RPBE-D3//r²SCAN+rVV10 run on EtOH adsorbed on fluorinated monoclinic ZrO2(001), with 7.5 bridging F per nm², adsorbed without dissociation, 0.93/nm² (remark: not checked against measurements) finished: adsorption energy (negative if bound) = -1.18 eV